DFT results

crystal	case	method	remark	result
SnSSe(Se-Sn-S)/HfSe2, halfway between AbC AbC and AbC BcA, SnSSe on top and its atoms listed from the bottom	registry given bottom first, anions in caps, strained to a shared lattice constant a	optB86b-vdW	not checked against measurements; sensitive to the choice of valence shells	ΔE_stack vs. AbC AbC 22.78 meV per unit cell; interlayer spacing d (between the facing atomic planes) 3.180 angstrom
PtSSe (Se-Pt-S from the bottom) on HfS2 bilayer in AbC BcA stacking	registry given bottom first, anions in caps, strained to a shared lattice constant a	HSE06-D3(BJ) on r2SCAN+rVV10 geometries	not checked against measurements; sensitive to the layer spacing, which this method didn't relax	ΔE_stack vs. AbC AbC 24.03 meV per unit cell
parallel bilayer of CdI2-type CaCl2 midway between AbC AbC and AbC BcA stacking	stacking sequence read from the bottom up, capital letters denote anions	optB86b-vdW	not checked against measurements	ΔE_stack vs. AbC AbC 10.84 meV per unit cell; interlayer spacing d (between the facing atomic planes) 3.077 angstrom
parallel bilayer of CdI2-type ZnBr2 midway between AbC AbC and AbC BcA stacking	stacking sequence read from the bottom up, capital letters denote anions	DFT-LDA	not checked against measurements	ΔE_stack vs. AbC AbC 11.40 meV per unit cell; interlayer spacing d (between the facing atomic planes) 3.266 angstrom
a parallel bilayer of CaI2 with its upper layer shifted 5/12 of the cell's long diagonal from AbC CaB stacking	sites lettered from the bottom, anions in capitals, AbC AbC is at 1/3	r2SCAN+rVV10	not checked against measurements	ΔE_stack vs. AbC AbC 9.91 meV per unit cell; interlayer spacing d (between the facing atomic planes) 3.549 angstrom
a bilayer of BiTeCl (Te-Bi-Cl from the bottom) midway between AbC AbC and AbC BcA stacking	sites lettered from the bottom, anions in capitals	rev-vdW-DF2	not checked against measurements; sensitive to the choice of valence shells	ΔE_stack vs. AbC AbC 24.62 meV per unit cell; interlayer spacing d (between the facing atomic planes) 3.156 angstrom
a parallel bilayer of MgI2 with its upper layer shifted 7/12 of the cell's long diagonal from AbC CaB stacking	sites lettered from the bottom, anions in capitals, AbC AbC is at 1/3	r2SCAN+rVV10	not checked against measurements	ΔE_stack vs. AbC AbC 9.17 meV per unit cell; interlayer spacing d (between the facing atomic planes) 3.679 angstrom
a bilayer of ZrSSe (Se-Zr-S from the bottom) on ZrS2 with its upper layer shifted 1/6 of the cell's long diagonal from AbC CaB stacking	sites lettered from the bottom, anions in capitals, strained to a common lattice, AbC AbC is at 1/3	r2SCAN+rVV10	not checked against measurements	ΔE_stack vs. AbC AbC 50.11 meV per unit cell; interlayer spacing d (between the facing atomic planes) 3.391 angstrom; electrostatic potential of the top vacuum region relative to the bottom one 68.6 mV
a parallel bilayer of CdI2-type ZnBr2 on PtSe2 in AbC CaB stacking	sites lettered from the bottom, anions in capitals, strained to a common lattice	optB86b-vdW	not checked against measurements; sensitive to the choice of valence shells	ΔE_stack vs. AbC AbC 67.96 meV per unit cell; interlayer spacing d (between the facing atomic planes) 3.788 angstrom
parallel heterobilayer of MgBr2 on HfSe2 in the AbC CaB stacking	registry given bottom first, anions in caps, strained to a shared lattice constant a	optB86b-vdW	not checked against measurements; sensitive to the choice of valence shells	ΔE_stack vs. AbC AbC 64.83 meV per unit cell; interlayer spacing d (between the facing atomic planes) 3.747 angstrom
PtSSe (S-Pt-Se upward) on PtS2, AbC CaB stacked heterobilayer	registry given bottom first, anions in caps, strained to a shared lattice constant a	optB86b-vdW	not checked against measurements; sensitive to the choice of valence shells	ΔE_stack vs. AbC AbC 144.04 meV per unit cell; interlayer spacing d (between the facing atomic planes) 3.598 angstrom
SnSSe (Se-Sn-S from the bottom) on SnSe2 bilayer in AbC BcA stacking	registry given bottom first, anions in caps, strained to a shared lattice constant a	RPA@PBEsol on r2SCAN+rVV10 geometries	not checked against measurements; sensitive to the layer spacing, which this method didn't relax	ΔE_stack vs. AbC AbC 3.26 meV per unit cell
a bilayer of HfSSe (S-Hf-Se from the bottom) on ZrS2 with its upper layer shifted 5/6 of the cell's long diagonal from AbC CaB stacking	sites lettered from the bottom, anions in capitals, strained to a common lattice, AbC AbC is at 1/3	r2SCAN+rVV10	not checked against measurements	ΔE_stack vs. AbC AbC 50.54 meV per unit cell; interlayer spacing d (between the facing atomic planes) 3.372 angstrom; electrostatic potential of the top vacuum region relative to the bottom one -23.2 mV
bilayer of SnSSe (Se-Sn-S from the bottom) on SnSSe (S-Sn-Se from the bottom) midway between AbC AbC and AbC BcA stacking	stacking sequence read from the bottom up, capital letters denote anions	rev-vdW-DF2	not checked against measurements; sensitive to the choice of valence shells	ΔE_stack vs. AbC AbC 27.53 meV per unit cell; interlayer spacing d (between the facing atomic planes) 3.196 angstrom
HfSSe(S-Hf-Se)/SnS2, halfway between AbC AbC and AbC BcA, HfSSe on top and its atoms listed from the bottom	registry given bottom first, anions in caps, strained to a shared lattice constant a	HSE06-D3(BJ) on r2SCAN+rVV10 geometries	not checked against measurements; sensitive to the layer spacing, which this method didn't relax	ΔE_stack vs. AbC AbC 30.73 meV per unit cell
PtSSe(Se-Pt-S)/SnS2, halfway between AbC AbC and AbC BcA, PtSSe on top and its atoms listed from the bottom	registry given bottom first, anions in caps, strained to a shared lattice constant a	HSE06-D3(BJ) on r2SCAN+rVV10 geometries	not checked against measurements; sensitive to the layer spacing, which this method didn't relax	ΔE_stack vs. AbC AbC 27.31 meV per unit cell